DFT results

AlNiY₂ (space group Amm2, no. 38); r²SCAN; total magnetic moment per atom 0.0 μB/atom
Mn₃Li₂S₄ (space group I4̄2m, no. 121); GGA-PBE; computed E_g^dir 1.24 eV
FeI₃ (space group R3̄, no. 148); r2SCAN+U+rVV10; computed energy band gap 1.1 eV
CsCo2O6 (space group Fd-3m); r²SCAN; ΔE_f -0.9 eV/atom